O in a subsurface interstitial site of stepped Rh(211), weakest-bound of 7 O_ads per cell (9.9 nm⁻²) taken to its lowest-energy site with depth between 2.15 and 4.3 Å, the rest remaining O_ads
functional: rev-vdW-DF2
remark: this method missed its lab check on pure metals
energy relative to adsorbed O: 2.01 eV

subsurface O interstitial at the Si-terminated ZrSi2(021) surface, axes c < a < b, the most weakly bound atom of an adsorbed layer of 4.9 O atoms/nm² (3 per cell), with the others left on the surface, most stable site up to 2.58 Å deep
functional: rev-vdW-DF2
remark: this method missed its lab check on pure metals
energy relative to adsorbed O: 1.02 eV

subsurface O interstitial in Si-terminated C49-TiSi2(021), axes a < c < b, the most weakly bound atom of an adsorbed layer of 4.9 O atoms/nm² (4 per cell), with the others left on the surface, most stable site up to 2.37 Å deep
functional: rev-vdW-DF2
remark: this method missed its lab check on pure metals; the real surface would probably be partly covered by its own adatoms
energy relative to adsorbed O: 1.93 eV